Computed values

| formula | space group | case | functional | remark | result |
|---|---|---|---|---|---|
| ditantalum nitride (Ta2N) | P-3m1, no. 164 | unsupported 0.44-nm-thick nanosheet with (10-10) faces, made, 5-layer slab, Ta-terminated on both sides, outermost Ta–Ta interlayer spacing 0.89 Å before relaxation, transport along [0001] at 300 K | PBEsol on rescaled r2SCAN geometries | not checked against measurements | ballistic electrical conductance per unit width with a rigid -0.2 eV shift of the Fermi level 5.68 G₀/nm; ballistic electrical conductance per unit width with a rigid -0.1 eV shift of the Fermi level 5.40 G₀/nm; ballistic electrical conductance per unit width with a rigid +0.1 eV shift of the Fermi level 5.86 G₀/nm; ballistic electrical conductance per unit width with a rigid +0.2 eV shift of the Fermi level 5.07 G₀/nm |
| amorphous In-Ga-O with In:Ga = 1:5 | - | Ga atom (bonded to 4 O; 3.14 Å from the defect) at an O vacancy holding one H (charge -1; as H on metal; the missing O was bonded to 1 In and 2 Ga; nearest metals Ga at 1.7 Å, In at 1.9 Å, Ga at 2.1 Å, Ga at 3.1 Å and Ga at 3.6 Å) | r2SCAN | such values missed their lab check; a learned potential made the glass; metals trap two of the electrons, and in HSE06 such forms are almost never as stable as charge +1; the sign means little, as η is near 1 | C_Q(⁷¹Ga) -17.1 MHz; η (EFG) 0.99 |
| hydroxylated (0001) slab of wurtzite ZnO (bridging OH: 5.6 nm⁻²) | - | Cl atom (in Cl2HSi; bonded to Si; Cl-Si 2.04 Å) of reacted SiHCl3 (split into Cl2HSi (on O) and Cl (on Zn)), at a coverage of 0.92/nm² | PBEsol ΔSCF on r2SCAN+rVV10 geometries | its lab check passed, but had no case like this; the slab has an unscreened polarization field; the slab's own field lowers the top's lines by roughly 0.2 eV against the substrate's; other products may be lower | Cl 2p3/2 core ionization energy (relative to the vacuum level of the surface with no adsorbate, calibrated using one experimental peak) 203.39 eV |
| Se replacing one Si atom near the interface of the SiO2/Si(001) stack after H addition | - | d_int = 3.7 Å (in Si, from interface #1) | HSE06 | one site in one model; this method missed its lab check | isotropic 29Si hyperfine parameter at the most spin-polarized atom in charge state 0 -157.7 MHz |
| beta-gallium oxide | C2/m, no. 12 | complex formed by a Zr-for-Ga substitution and a Fe-for-Ga substitution (Zr_{Ga}–Fe_{Ga}), charge +1, spin 5/2, on the Ga site with 6 O at a mean 2.00 Å and the Ga site with 6 O at a mean 2.00 Å, about C1 symmetry, nucleus: O with 3 Ga at 1.87 to 2.09 Å and 1 Fe at 2.05 Å, 2.05 Å from the atom with the most spin | PBEsol on HSE06 geometries | - | ¹⁷O A_iso -10.8 MHz; ¹⁷O anisotropic hfi parameter (A∥ − a)/2 -2.90 MHz; oxygen-17 quadrupole coupling constant (QCC) -2.51 MHz; Voronoi spin population of the atom 0.111 electrons |
| individual S atom on an uncovered TiC(100) substrate | - | - | transition-state theory on rev-vdW-DF2 with r2SCAN+rVV10's prefactor | the same calculation in r2SCAN+rVV10 missed its lab check on barriers | k_hop per path along the easiest direction (T = 25 °C) 0.91 s⁻¹; k_hop per path along the easiest direction (T = 100 °C) 220 s⁻¹; k_hop per path along the easiest direction (T = 250 °C) 120000 s⁻¹; k_hop per path along the easiest direction (T = 400 °C) 3.7e+06 s⁻¹ |
| amorphous HfSiO4 | - | reaction Hf-O + H2S → Hf-SH + H-O of one molecule with one Hf-O bond, at one 2.07 Å bond picked as typical, with the attacked Hf bonded to 6 O, and the leaving O to 1 Si and 2 Hf at angles of 100° and 141° to the bond | r2SCAN+rVV10 | a learned potential made the glass; the attacked bond doesn't fully break | transition-state ΔZPE with respect to the free molecule and the bare glass 0.04 eV |
| amorphous 4:1:1 indium-gallium-zinc oxide | - | metal with a share of the trapped electrons at interstitial H (charge -1; with two electrons trapped on metals) | LAK on r2SCAN geometries | such values missed their lab check, which had only other elements; a learned potential made the glass; some sites may ionize in a larger cell; some sites aren't minima in HSE06; most sites include a lasting rearrangement of the glass; most sites are probably less stable than at charge +1 | 46-site mean of the magnitude of C_Q = eQV_zz/h for In-115 where the atom in question is In 268 MHz; ¹¹⁵In quadrupole coupling e²qQ/h (C_Q), smallest magnitude among 46 sites occupied by In 71 MHz; ¹¹⁵In C_Q magnitude (max. of 46 In sites) 447 MHz; variability (1 SD) in the magnitude of the ¹¹⁵In QCC (C_Q) across 46 In-occupied sites 79 MHz; ¹¹⁵In NMR quadrupolar coupling magnitude abs(C_Q), averaged over the 13 sites with 3 In–O bonds each 315 MHz; ¹¹⁵In NMR quadrupolar coupling magnitude abs(C_Q), averaged over the 23 sites with 4 In–O bonds each 257 MHz |